formula  system  method  remark  band position (harmonic approximation) [cm⁻¹]
α-cristobalite SiO2(101) with 4.9 single silanols per nm²  band of the symmetric Si-C stretch of CH3 bonded to Si (mixed with the symmetric Si-O stretch of O bonded to two Si; motion of the slab's own bonds; one mode per cell) at the reacting site after the step O-H* + SiMe3Cl → O-SiMe2Cl* + CH4, 1.6 nm² cell  rev-vdW-DF2  such values missed their lab check in r2SCAN+rVV10; the product may have lower forms; less sure, as it couples to atoms that were held  621